Simulation summary

We ran HSE06 on the In_Mg defect (13-fold site) in hexagonal Mg6YAg4 (P-6m2) (1 in 18) and found that its D(E) averaged from about 0.4 eV below to about 0.4 eV above EF is 0.371 states/eV per atom.
When the Zn_Ga defect (site 2 of 3) in orthorhombic Ba2In3Ga4Sn (C222) (1 in 12) is calculated with r2SCAN+D3(BJ)-ATM (remark: doubtful: it includes the strain energy of another functional's geometry), the substitution energy E_sub is 0.17 eV.
We ran r2SCAN+SOC on the Hf_Ba defect in monoclinic BaLaSi2 (P21/m) (1 in 8) and found that its D(E) averaged from about 0.4 eV below to about 0.4 eV above EF is 0.632 states/eV per atom.
We ran r²SCAN on orthorhombic RbBaBr3 (Pmmn) (remark: doubtful) and found that its directional harmonic mean hole mass ⟨1/mh*⟩⁻¹ is 3.118 m_e.
When the V_Cu^0 defect in rhombohedral Ca2Pt3Cu (R-3m) (24-atom cell, from the pure elements) is calculated with LDA, the formation energy is 1.43 eV.
When triclinic Mg4Zr3TiO12 (P-1) is calculated with GGA-PBEsol, the average ε∞ is 4.966 and the static refractive index n(0) averaged over directions is 2.228.
When the Mn_V defect (site 4 of 4) in trigonal HfV8Mo3 (P3m1) (1 in 24) is calculated with r2SCAN+rVV10, the D(E) averaged from about 0.4 eV below to about 0.4 eV above EF is 0.733 states/eV per atom.
We ran TPSS on tetragonal Ti4O5 (I4/m) and found that its D(E) averaged from about 0.4 eV below to about 0.4 eV above EF is 0.485 states/eV per atom.
We ran GGA-PBEsol on tetragonal MnNi2Ga3 (P4/mmm) and found that its lowest optical-branch frequency at the BZ center (negative for an imaginary mode) is 100.4 cm-1.
When Hg2Al7InSb8Te2 (Pm) is calculated with N12, the directional harmonic mean hole mass ⟨1/mh*⟩⁻¹ is 0.135 m_e and the HgIn4Sb4Te–HgAl4Sb4Te mixing energy (R3m endmembers as reference) is 3.254 meV per atom.
When LaBiPbSnO6 (R3) is calculated with HSE06, the conduction-band effective mass is 0.81 m_e.
We ran GGA-PBEsol on orthorhombic CoGa2Al6 (Immm) and found that its ΔEf is -0.16 eV per atom.
We ran r²SCAN on a (10-10) film of Mg2Ir3Sb (about 8 Å thick (on the ordered crystal's own axes)) and found that its theoretical band gap is 0.00 eV.
We ran LAK on Pb3Ti2SnO9 (Cm) and found that its directional harmonic mean hole mass ⟨1/mh*⟩⁻¹ is 0.710 m_e.
When HfZrMo4O16 (C2/m) is calculated with rev-vdW-DF2, the ΔEf is -2.54 eV per atom.
When tetragonal Ti5Se4(110) surface (I4/m) (13.6 Å film) is calculated with HSE03, the D(E) averaged from about 0.2 eV below to about 0.2 eV above EF is 0.539 states/eV per atom.
When the H_i^0 defect in orthorhombic ordered AgTe0.5S0.5 (Cmc21) (32-atom cell) is calculated with MVS, the D(E) averaged from about 0.4 eV below to about 0.4 eV above EF is 0.172 states/eV per atom.
When the V_Cu^0 defect in tetragonal AgCu2Zn3 (P4/mmm) (24-atom cell, from the pure elements) is calculated with GGA-PBEsol, the formation energy is 0.70 eV.
When the V_Ti^0 defect (next to 1 Al, 8 Ru and 5 Ti) in monoclinic Ti5Ru8Al3 (P2/m) (32-atom cell, from the pure elements) is calculated with HSE06 (remark: doubtful: it includes the strain energy of another functional's geometry), the formation energy is 6.15 eV.
We ran r²SCAN on Fe substituting for Ni in Pd3Ni (I4/mmm) (1 in 8) and found that its D(E) averaged from about 0.4 eV below to about 0.4 eV above EF is 1.099 states/eV per atom, its DOS spin polarization near EF is -55.15 %, its total spin magnetic moment of the cell is 17.26 μB and its maximum atom-resolved spin moment is 3.557 μB.
When trigonal HfTaNb (P3m1) is calculated with HSE06, the D(E) averaged from about 0.4 eV below to about 0.4 eV above EF is 0.996 states/eV per atom.
When tetragonal Mg2SnSiP4 (I-4) is calculated with HSE06, the conduction-band effective mass is 0.44 m_e.
When the Si_Ge defect in scheelite ZrGeO4 (10% Si) is calculated with HSE06, the theoretical max. energy gap near EF is 5.784 eV and the theoretical gap between the highest occupied and lowest unoccupied levels is 5.784 eV.
We ran rev-vdW-DF2 on the (001) surface of TaNb5Mo6 (Immm) (20.3 Å film) (remark: doubtful: it includes the strain energy of another functional's geometry) and found that its E_surf is 2.84 J m-2.